Within r²SCAN, ordered Sc₀.₅In₀.₅ZrN₂ (space group Cmmm) is found to have a formation energy of -1.42 eV/atom.
Within SevenNet-l3i5 (machine-learned potential), Ti₄WRu₃ (space group I4/mmm) is found to have a formation energy of -0.60 eV/atom.
Pb2OSe (space group I-42d) was studied in r²SCAN, where its formation energy equals -0.69 eV/atom.
When CaZrO3 (Pnma) is measured, the formation enthalpy is -1766.9 kJ/mol (298 K). CaZrO3 (space group Cmcm) was studied in MACE-MPA-0 (machine-learned potential), where its formation energy equals -3.35 eV/atom.
Within LDA, Ti₆Ga₂O (space group Fm-3m) is found to have a formation energy of -1.02 eV/atom.
RhPdNi₂Ge₂ (space group P4mm) was studied in LDA, where its formation energy equals -0.50 eV/atom.
Within GGA-PBEsol, IrCuZn₄Si₂ (space group P-6m2) is found to have a formation energy of -0.15 eV/atom.
Within PET-MAD-S 1.6 (machine-learned potential), TaZn₅ (space group P-62m) is found to have a formation energy of 0.13 eV/atom.
ordered Mg₀.₂₅Cd₀.₇₅Se (space group P-43m) was studied in GGA-PBEsol, where its formation energy equals -0.73 eV/atom.
CaZrCo₂ (space group P4/mmm) was studied in r²SCAN, where its formation energy equals 0.01 eV/atom.
In₄Al₂NAs₅ (space group Pm) was studied in r2SCAN+SOC (remark: doubtful: it includes the strain energy of another functional's geometry), where its formation energy equals -0.33 eV/atom.
When Ag2ZnGeS4 (phase not stated) is measured, the formation enthalpy is -449.2 kJ/mol, or -0.582 eV/atom (298 K). Within LDA, stannite-type Ag₂ZnGeS₄ is found to have a formation energy of -0.43 eV/atom.
Sc2BN3 (space group C2/m) was studied in PET-OMAD-S (machine-learned potential), where its formation energy equals -1.15 eV/atom.
ordered Cd₀.₅Zn₀.₅Te (space group Pmm2) was studied in LDA (remark: doubtful: it includes the strain energy of another functional's geometry), where its formation energy equals -0.35 eV/atom.
ordered PbS₀.₅Se₀.₂₅Te₀.₂₅ (space group P4mm) was studied in SCAN+rVV10, where its formation energy equals -0.51 eV/atom.
Within LDA, Sn2Hg2ZnS5 (space group R3m) (remark: doubtful: it includes the strain energy of another functional's geometry) is found to have a formation energy of -0.29 eV/atom.